First-principles data

Q: What does r2SCAN give for Sc2ZrTaN5 [Pbam]?
A: The energy of formation is -1.77 eV/atom.

Q: What does r2SCAN+rVV10 give for SbAs [C2/m]?
A: The energy of formation is 0.02 eV/atom.